According to optB88-vdW//rev-vdW-DF2, F-precovered Ir(111) (11.6 F per nm²) with adsorbed CH3CH2I (1.03 nm² cell) (remark: the same calculation in rev-vdW-DF2 missed its lab check on clean surfaces) has an adsorption energy ΔE_ads (exothermic negative) of -2.46 eV and a change in adsorption energy relative to the clean surface (positive = weaker binding) of -1.33 eV. According to BEEF-vdW on rev-vdW-DF2 geometries, an ordered monolayer of the alkyne C10H18 (R-C≡CH → RCC* + ½ H2, R = octyl) on uncoated RuAl(110) substrate (3.99 molecules per nm², 1 per cell) (remark: this kind of calculation missed its lab check; r2SCAN+rVV10's magnetism here may be an artefact; such changes were mostly too negative) has a work function shift ΔΦ on coating of -0.65 eV. At the r2SCAN+rVV10 level, an unsupported (101) nanosheet comprising 6 cationic layers of t-Hf0.5Zr0.5O2 (P42/nmc) (indexed on a 3.6 × 3.6 × 5.2 Å cell, Hf and Zr in alternate planes, bare, doped with 1 Zn for Hf and 1 O vacancy per 45 Å² cell, dopants in the second cation layer) (remark: not checked against measurements; the doped film is only metastable; the k-mesh can miss a band edge) shows a vacuum level on the side nearer the dopants minus the valence band edge energy of 6.22 eV, an ionization potential on the side away from the dopants of 7.15 eV, a depth of the conduction band minimum below the vacuum level of the face near the dopants of 1.84 eV, an electron affinity of the far surface of 2.77 eV and a theoretical band gap E_g (counting any surface states) of 4.38 eV. At the rev-vdW-DF2//r2SCAN+rVV10 level, the reaction N-H* + N-Zr(C5H5)(NMe2)2* → (N)2Zr(C5H5)(NMe2)* + HNMe2 (later ligand exchange; following N-H* + ZrCp(NMe2)3 → N-Zr(C5H5)(NMe2)2* + HNMe2; the grafted Zr is bonded to one NH of the surface) on β-Si3N4(0001) terminated with 6.0 NH2 and 6.0 NH groups per nm² (1.50 nm² cell) (remark: r2SCAN+rVV10 missed its lab check on barriers; may be largely strain) shows a reaction barrier of 0.75 eV and an E_a,rev (from adsorbed products) of 0.85 eV. At the rev-vdW-DF2 on r2SCAN+rVV10 geometries level, the reaction Si-CH3 + CH3OH → Si-OCH3 + CH4 of one molecule with one Si-CH3 bond in carbon-doped oxide (SiCOH) with one CH3 per Si (amorphous Si22C22O33H66 model) (at one 1.84 Å bond picked as typical, with the attacked Si bonded to 3 O and 1 C, and the leaving C to 3 H and 1 Si at angles of 110°, 111° and 112° to the bond) (remark: barely checked against measurements; the glass is a bond-switching model; probably about 0.2 eV too low, to judge by coupled cluster on molecules) shows a TS energy (relative to the isolated molecule and bare glass) of 1.86 eV and an activation energy E_a from the lowest-energy pre-reaction state at the bond of 1.84 eV. At the HSE06 ΔSCF on r2SCAN geometries level, a Ga atom (with a share of the trapped electrons; neighbours O at 1.89, 1.90 and 1.95 Å; nearest metal Zn at 2.34 Å; 1.94 Å from the defect) at an O vacancy (charge 0; the missing O was bonded to 2 Ga and 1 Zn; nearest metals Zn at 1.5 Å, Ga at 1.9 Å, Ga at 2.4 Å, Ga at 2.9 Å and Zn at 3.2 Å) in amorphous gallium-zinc oxide (1:2 Ga:Zn) (remark: not checked against measurements; a learned potential made the glass; includes a lasting rearrangement of the glass) shows a Ga 2p core-level binding energy shift relative to the Ga average in the defect-free film of -1.05 eV. According to B3LYP-D4/C-PCM, the second transition state in the aqueous cleavage of the Si-Si bond of SiHF2-SiH3 (a cluster model of silicon) by OH⁻ with N(CH3)4⁺ (3 further explicit waters, etchant at 1 mol/L, its parts already together, associative path; at this point: Si-Si breaks and H transfer) has a d(Si–Si) for the bond to the leaving group of 3.292 Å and an imaginary frequency magnitude of 126 cm⁻¹. At the HISS level, Si on Ga's site with added H near the interface of Al2O3 on Al0.25Ga0.75N(0001) (3.4 Å into the Al0.25Ga0.75N from interface 1, the Ga face, (0001), of Al0.25Ga0.75N against Al2O3) (remark: one site in one model; not checked against measurements) shows a H binding energy E_b (free-atom reference, positive if bound, E_F at the Al0.25Ga0.75N CBM) of 1.79 eV. At the HSE06 level, Pb on the In site (Pb_{In}) in InN (remark: a further charge may be stable; this method missed its lab check) shows a highest stable defect charge state of 1 e and a lower end of the stable charge-state range of 0.00 e. At the transition-state theory on rev-vdW-DF2//r2SCAN+rVV10 level, the reaction AsH2C(CH3)3(g) → AsHC(CH3)3* + H* (dissociative adsorption) at the two atoms of one dimer (bare As and bare As) on c(4×4)β reconstruction of clean GaAs(001) (the dimer is the middle one of its block, 1.28 nm² cell) (remark: r2SCAN+rVV10 missed its lab check on barriers) shows a log10 of the rate coefficient in s⁻¹ for crossing the barrier out of the adsorbed state at 400 °C of 1.4, a log10 of the rate coefficient in s⁻¹ for crossing the barrier out of the adsorbed state at 550 °C of 3.4 and a log10 of the rate coefficient in s⁻¹ for crossing the barrier out of the adsorbed state at 700 °C of 4.9. According to PBEsol, the band of the Si-N stretch of NH2 bonded to Si (4 modes per cell) at the reacting site before the step N-H* + HfCl4 → N-HfCl3* + HCl on Si(100)-(2×1):H,NH2 (one of each per dimer, NH2 at the same end of every dimer in a row) (1.2 nm² cell) (remark: not checked against measurements; rough, from few k-points) has an infrared intensity per cell, sum of the two in-plane polarizations of 120 km/mol. At the r2SCAN level, an O atom (bonded to 1 In, 1 Ga and 1 Zn; 3.62 Å from the defect) at an O vacancy with one H 4.0 Å away (charge -1; as H on metal; the missing O was bonded to 1 In, 1 Ga and 1 Zn; the metals nearest to the vacant site are Ga at 1.4 Å, In at 1.7 Å, Zn at 2.2 Å, Zn at 3.3 Å and In at 3.5 Å) in amorphous InGaZnO4 (remark: not checked against measurements; a learned potential made the glass; metals trap two of the electrons, and in HSE06 such forms are almost never as stable as charge +1; without the cell's charged background, about 0.2 eV higher per unit of positive charge; with the core hole its sign may differ) shows an O 1s binding energy shift in the initial-state approximation, relative to the O mean in the pristine film of -0.61 eV and an O 1s binding energy shift in the initial-state approximation, relative to the same atom without the defect of 0.05 eV.